Mg4Sc5Ni in P4/mmm
functional: GGA-PBEsol
lattice constant a: 3.201 Å
lattice constant c: 20.77 Å

MnFe5Ni4 in P4mm
functional: MEAM (force field)
remark: without LO-TO splitting
highest zone-center phonon frequency: 266 cm⁻¹

Sc2Si3 in Fdd2
functional: HSE
density of states within about 0.4 eV of the Fermi level: 0.286 states/eV per atom

MnNi5 in P-62m, (10-10) facet, 7.4 Å film
functional: HSE
remark: doubtful: it includes the strain energy of another functional's geometry
surface energy: 1.65 J/m²

Mo8Cr in I4/mmm
functional: r²SCAN
lattice constant a: 9.357 Å
lattice constant c: 3.125 Å
density: 9.950 g/cm³
mean distance to the nearest neighbour: 2.679 Å
mean distance from Mo to its 8 nearest neighbours: 2.707 Å

Sn2Te5 in C2/m
functional: SevenNet-l3i5 (machine-learned potential)
volume: 34.8 Å³ per atom

BaMoF6, (11-20)-oriented film, about 11 Å thick (on the ordered crystal's own axes), with Cl for the outermost F
functional: GGA-PBEsol
work function: 5.69 eV

Zr3Au3Cu2 in P-62m, (10-10) surface, 5.9 Å film
functional: SevenNet-l3i5 (machine-learned potential)
surface energy: 1.50 J/m²

MgInSnBi in P4mm, (110) facet, 9.7 Å film
functional: GGA-PBEsol
work function: 3.96 eV

IrGeP in Pmn21
functional: r²SCAN
lattice constant a: 2.905 Å
lattice constant b: 5.387 Å
lattice constant c: 6.102 Å
density: 10.29 g/cm³
mean distance to the nearest neighbour: 2.358 Å
shortest distance between two atoms: 2.349 Å

Cr23C6 in Fm-3m, Si substituting for C, 1 in 6
functional: SCAN
remark: doubtful: it includes the strain energy of another functional's geometry
substitution energy: 1.83 eV

LaNiGeN in P4/nmm, (100) facet, 5.7 Å film
functional: PBEsol+DMFT
largest lasting moment of a d shell in the paramagnet: 0.084 μB
largest instantaneous moment of a d shell: 1.001 μB
mass enhancement of the quasiparticles: 1.220

Nb4Mo4O19N in I4mm
functional: MS-B86bl
density of states within about 0.4 eV of the Fermi level: 0.267 states/eV per atom

Pd2NiAu in R-3m, (10-10) facet, 6.4 Å film
functional: GGA-PBEsol
net magnetic moment: 0.34 μB per atom

TaAlN2 in P3m1, (11-20) facet, 9.3 Å film
functional: TASK
electron affinity: 2.45 eV

BaSr2S3 in C2/c
functional: MACE-MPA-0 (machine-learned potential)
bulk modulus: 45 GPa

Fe6Co5Ni in P-3m1, (10-10) facet, 3.4 Å film
functional: HSE
remark: doubtful: the result may have an error that comes from the set-up or the analysis
largest spin moment on one atom: 3.364 μB

ZrTiAg in I4mm
functional: EAM (force field)
volume: 19.6 Å³ per atom

Rb2NiBr4Cl2 in I4/mmm, neutral vacant Rb site (Va_Rb), 36-atom cell, from the pure elements
functional: SOGGA
remark: doubtful: it includes the strain energy of another functional's geometry
formation energy: 4.60 eV

cesium monouranate in I4/mmm, (100) facet, 4.4 Å film
functional: HSEsol
electron affinity: 0.82 eV

MoSn4S10 in C2/m, two-dimensional (2D) nanosheet, 2 layers
functional: rVV10
net magnetic moment: 0.06 μB per atom

LaSi, (001) film, about 12 Å thick, with Sr for the outermost La
functional: GGA-PBEsol
calculated band gap: 0.00 eV

Sn5SSe4 in C2/m
functional: r²SCAN
volume: 26.7 Å³ per atom

Hf3S5Te in P31m, two-dimensional (2D) nanosheet, 2 layers
functional: rVV10
mean electron effective mass: 0.44 electron masses

AgHg2GaS2Se2 in Cm
functional: GGA-PBEsol
mean distance from Hg to its 4 nearest neighbours: 2.627 Å

ZrMnGe in I4/mmm
functional: r²SCAN+rVV10
formation energy: -0.70 eV per atom

Cu2Fe2Co2SnGe3 in Pmm2
functional: PET-OMat-S (machine-learned potential)
transverse speed of sound in a polycrystal: 2.967 km/s
elastic Debye temperature: 410.5 K

ZnSbTe2Cl in C2/m
functional: HSE
formation energy: -0.44 eV per atom

Sn5S6 in C2/m, (010) facet, 11.2 Å film
functional: SOGGA
calculated band gap: 0.56 eV

Cs3GeF7 in P4/mbm, Sb dopant on a Ge site (Sb_Ge), 1 in 4
functional: HISS
remark: doubtful
calculated widest gap near the Fermi level: 3.156 eV

Ba3W2O9 in R-3c, Se substituting for W, 1 in 4
functional: r²SCAN
substitution energy: 7.12 eV

PdAu3 in Pmm2, neutral Pd antisite on the Au site (Pd_Au) (site 2 of 3), 32-atom cell, Au-rich
functional: HSE
remark: doubtful: it includes the strain energy of another functional's geometry
formation energy: 0.20 eV